Calculated properties

Calculations on orthorhombic In<sub>3</sub>As<sub>2</sub>P (Cmc2<sub>1</sub>) with DFT (r2SCAN) yield a longitudinal speed of sound in a polycrystal of 4.383 km/s, a transverse speed of sound in a polycrystal of 2.398 km/s and an elastic Debye temperature of 263.7 K. With SOGGA, we obtain for the (110) surface of Sc3Te4 (C2/m) (11.6 Å film) a density of states within about 0.2 eV of the Fermi level of 0.534 states/eV per atom.